Calculated properties

Si, defect pair of a carbon substitutional and a bismuth substitutional, charge 0, spin 1/2, about C3v symmetry, nucleus: Si with 4 Si at 2.35 to 2.36 Å, 3.45 Å from the atom with the most spin, mean of 3 alike; r2SCAN on HSE06 geometries; N↑ − N↓ in the atom's Voronoi cell 0.013 electrons